DFT results

PET-OMat-S (machine-learned potential) predicts that O2Sn2Ti5V (Amm2, No. 38) (remark: doubtful: it relaxed to a cell whose proportions differ from the given one's by over 8%) has an elastic Debye temperature of 396.8 K. DFT-r2SCAN gives ScGa11Ge6O30 (P1) an elastic Debye temperature of 534.9 K. DFT-r2SCAN gives HgMg4PbSe4Te2 (Cm, No. 8) an elastic Debye temperature of 165.1 K. DFT-PBEsol predicts that lanthanum lutetium oxide (P63/mmc, No. 194) has an elastic Debye temperature of 373.4 K. DFT-r2SCAN predicts that AlCo2Mg (I4/mmm, No. 139) has an elastic Debye temperature of 617.4 K. DFT-PBEsol predicts that CdSnTe2 (P4/mmm, No. 123) has an elastic Debye temperature of 192.7 K. EAM (force field) gives CoFe5Pd4 (Pmmm, No. 47) an elastic Debye temperature of 322.8 K. DFT-PBEsol predicts that HfNiRhZn (I-4m2, No. 119) has an elastic Debye temperature of 318.9 K. DFT-PBEsol predicts that NbPtGe (P21/m) has an elastic Debye temperature of 326.2 K. DFT-HSE06 gives CsRbAu2S4 (P4/m) an elastic Debye temperature of 162.2 K. PET-MAD-S 1.6 (machine-learned potential) predicts that AgNa3Ra2S8Si2 (P2, No. 3) has an elastic Debye temperature of 234.2 K. DFT-r2SCAN predicts that Al2BInP4 (Amm2, No. 38) has an elastic Debye temperature of 493.0 K. DFT-HSE06 gives Zr2B (C2/m) an elastic Debye temperature of 471.6 K. DFT-PBEsol predicts that La2PtSn2 (C2/m) has an elastic Debye temperature of 219.9 K. DFT-PBEsol gives InSn2Zr (P4/mmm, No. 123) an elastic Debye temperature of 239.0 K. SevenNet-0 (machine-learned potential) gives Bi3SbO6 (Pc) an elastic Debye temperature of 213.7 K. DFT-PBEsol predicts that Rb2Se2Te (Cmc21, No. 36) has an elastic Debye temperature of 165.5 K. PET-OMat-S (machine-learned potential) predicts that C5Si3Ta2 (Cm, No. 8) has an elastic Debye temperature of 479.5 K. DFT-r2SCAN gives Ag2Nb3 (Fmmm, No. 69) an elastic Debye temperature of 320.8 K. DFT-PBEsol predicts that Ga2GeSr2 (C2/m, No. 12) has an elastic Debye temperature of 274.5 K. DFT-PBEsol predicts that Au5SnY6 (Cmmm, No. 65) has an elastic Debye temperature of 203.0 K. SevenNet-l3i5 (machine-learned potential) gives ZrCr5MoP4 (Amm2) an elastic Debye temperature of 427.5 K. DFT-PBEsol gives SSeTlY (P63mc, No. 186) an elastic Debye temperature of 221.8 K. DFT-HSE06 predicts that HgMgSe2Te2Zn2 (P1, No. 1) has an elastic Debye temperature of 206.7 K.